First-principles data

1. isolated neutral K–Tl diatomic system, lowest-energy state found, with respect to the isolated atoms: scalar-relativistic r2SCAN (remark: not checked against measurements) pair interaction energy at an interatomic distance of 0.3 Å 8847.9 eV, pair interaction energy at an interatomic distance of 0.35 Å 5963.5 eV, pair interaction energy at an interatomic distance of 0.4 Å 4129.8 eV, pair interaction energy at an interatomic distance of 0.45 Å 2932.4 eV, pair interaction energy at an interatomic distance of 0.5 Å 2139.3 eV, pair interaction energy at an interatomic distance of 0.6 Å 1218.7 eV
2. an isolated pair of neutral Cr and Sn atoms, lowest electronic state found, relative to the separate atoms: scalar-relativistic r2SCAN (remark: not checked against measurements) pair interaction energy at an interatomic distance of 2.2 Å -0.420 eV, pair interaction energy at an interatomic distance of 2.4 Å -1.071 eV
3. isolated neutral Na–Ir diatomic system, lowest-energy state found, with respect to the isolated atoms: scalar-relativistic Hartree-Fock (remark: not checked against measurements) pair interaction energy at an interatomic distance of 0.6 Å 684.8 eV, pair interaction energy at an interatomic distance of 0.7 Å 400.2 eV, pair interaction energy at an interatomic distance of 0.8 Å 246.3 eV
4. isolated neutral B–Tc diatomic system, lowest-energy state found, with respect to the isolated atoms: scalar-relativistic PBE0 (remark: not checked against measurements) pair interaction energy at an interatomic distance of 1.5 Å -2.917 eV
5. isolated neutral Al–Rb diatomic system, lowest-energy state found, with respect to the isolated atoms: scalar-relativistic CCSD(T) (remark: not checked against measurements) pair interaction energy at an interatomic distance of 0.6 Å 575.7 eV, pair interaction energy at an interatomic distance of 0.7 Å 343.1 eV, pair interaction energy at an interatomic distance of 0.8 Å 220.0 eV, pair interaction energy at an interatomic distance of 0.9 Å 149.9 eV, pair interaction energy at an interatomic distance of 1 Å 105.1 eV, pair interaction energy at an interatomic distance of 1.1 Å 74.13 eV
6. isolated neutral Sb–Pt diatomic system, lowest-energy state found, with respect to the isolated atoms: scalar-relativistic ωB97M-V (remark: not checked against measurements) pair interaction energy at an interatomic distance of 0.4 Å 8594.0 eV, pair interaction energy at an interatomic distance of 0.45 Å 5983.4 eV, pair interaction energy at an interatomic distance of 0.5 Å 4312.0 eV, pair interaction energy at an interatomic distance of 0.6 Å 2402.8 eV, pair interaction energy at an interatomic distance of 0.7 Å 1385.7 eV, pair interaction energy at an interatomic distance of 0.8 Å 821.5 eV
7. an isolated pair of neutral Cu and La atoms, lowest electronic state found, relative to the separate atoms: scalar-relativistic LDA (remark: not checked against measurements) pair interaction energy at an interatomic distance of 2.2 Å -2.528 eV
8. isolated neutral Cl–Mo diatomic system, lowest-energy state found, with respect to the isolated atoms: scalar-relativistic r2SCAN (remark: not checked against measurements) pair interaction energy at an interatomic distance of 1.2 Å 47.79 eV, pair interaction energy at an interatomic distance of 1.3 Å 30.33 eV, pair interaction energy at an interatomic distance of 1.4 Å 18.87 eV, pair interaction energy at an interatomic distance of 1.5 Å 11.01 eV, pair interaction energy at an interatomic distance of 1.6 Å 5.638 eV, pair interaction energy at an interatomic distance of 1.8 Å -0.447 eV
9. isolated neutral C–Re diatomic system, lowest-energy state found, with respect to the isolated atoms: scalar-relativistic r2SCAN (remark: not checked against measurements) pair interaction energy at an interatomic distance of 0.5 Å 682.4 eV, pair interaction energy at an interatomic distance of 0.6 Å 378.1 eV, pair interaction energy at an interatomic distance of 0.7 Å 215.1 eV
10. free pair of neutral nitrogen atoms, lowest-energy state found, with respect to the isolated atoms: scalar-relativistic MP2 (remark: not checked against measurements) pair interaction energy at an interatomic distance of 0.05 Å 10183.2 eV, pair interaction energy at an interatomic distance of 0.07 Å 6526.7 eV, pair interaction energy at an interatomic distance of 0.1 Å 3924.6 eV, pair interaction energy at an interatomic distance of 0.125 Å 2770.7 eV, pair interaction energy at an interatomic distance of 0.15 Å 2036.3 eV, pair interaction energy at an interatomic distance of 0.2 Å 1193.6 eV
11. isolated neutral Li–Ar diatomic system, lowest-energy state found, with respect to the isolated atoms: scalar-relativistic ωB97M-V (remark: not checked against measurements) pair interaction energy at an interatomic distance of 3.25 Å 0.074 eV
12. isolated neutral Na–Se diatomic system, lowest-energy state found, with respect to the isolated atoms: scalar-relativistic LDA (remark: not checked against measurements) pair interaction energy at an interatomic distance of 0.2 Å 7167.0 eV, pair interaction energy at an interatomic distance of 0.25 Å 4532.2 eV, pair interaction energy at an interatomic distance of 0.3 Å 2969.4 eV, pair interaction energy at an interatomic distance of 0.35 Å 2013.5 eV, pair interaction energy at an interatomic distance of 0.4 Å 1409.4 eV, pair interaction energy at an interatomic distance of 0.45 Å 1018.1 eV
13. isolated neutral Mg–Kr diatomic system, lowest-energy state found, with respect to the isolated atoms: scalar-relativistic Hartree-Fock (remark: not checked against measurements) pair interaction energy at an interatomic distance of 0.5 Å 912.5 eV, pair interaction energy at an interatomic distance of 0.6 Å 534.0 eV, pair interaction energy at an interatomic distance of 0.7 Å 315.0 eV, pair interaction energy at an interatomic distance of 0.8 Å 195.8 eV, pair interaction energy at an interatomic distance of 0.9 Å 129.3 eV, pair interaction energy at an interatomic distance of 1 Å 89.64 eV
14. isolated neutral S–Hg diatomic system, lowest-energy state found, with respect to the isolated atoms: scalar-relativistic ωB97M-V (remark: not checked against measurements) pair interaction energy at an interatomic distance of 1.3 Å 36.82 eV, pair interaction energy at an interatomic distance of 1.4 Å 23.41 eV, pair interaction energy at an interatomic distance of 1.5 Å 14.54 eV, pair interaction energy at an interatomic distance of 1.6 Å 8.682 eV, pair interaction energy at an interatomic distance of 1.8 Å 2.442 eV, pair interaction energy at an interatomic distance of 2 Å 0.095 eV
15. an isolated pair of neutral Ar and K atoms, lowest electronic state found, relative to the separate atoms: scalar-relativistic r2SCAN (remark: not checked against measurements) pair interaction energy at an interatomic distance of 0.45 Å 1071.3 eV, pair interaction energy at an interatomic distance of 0.5 Å 812.2 eV, pair interaction energy at an interatomic distance of 0.6 Å 500.8 eV, pair interaction energy at an interatomic distance of 0.7 Å 330.7 eV, pair interaction energy at an interatomic distance of 0.8 Å 218.2 eV, pair interaction energy at an interatomic distance of 0.9 Å 142.4 eV
16. an isolated pair of neutral O and Re atoms, lowest electronic state found, relative to the separate atoms: scalar-relativistic ωB97M-V (remark: not checked against measurements; lacks spin-orbit coupling, which matters here) pair interaction energy at an interatomic distance of 1.4 Å -2.135 eV, pair interaction energy at an interatomic distance of 1.5 Å -4.099 eV